First-principles data

crystal	symmetry	functional	calculated energy gap [eV]
tetragonal LiBaInP2	I-4m2	HSEsol	1.07